First-principles data

Q: What does PBEsol give for triclinic ZnCd5B2P2O14 (space group P1)?
A: The energy of mixing ΔE_mix (reference states: Zn3BPO7 and Cd3BPO7, both in space group Cm) is 10.27 meV per atom.

Q: What does SevenNet-l3i5 (machine-learned potential) give for Zn3Cd3B2P2O14 (space group P1)?
A: The energy of mixing ΔE_mix (reference states: Zn3BPO7 and Cd3BPO7, both in space group Cm) is -1.446 meV per atom.